DFT results

Crystal; Space group; Functional; Theoretical density [g/cm^3]; Formation energy with respect to competing phases [meV atom⁻¹]; Cohesive energy (E_coh) [eV/atom]
NaSbF6; P312; r²SCAN; 3.68; -190; 3.84